When Cd2Hg2Se3Te (Pm, monoclinic) (biaxially strained by +1.5% in the (100) plane, cell otherwise fixed) is calculated with r²SCAN, the mean distance to the closest neighbouring atom is 2.707 Å, the minimum first-shell distance around Se is 2.660 Å and the longest Se bond length in the first coordination shell is 2.739 Å.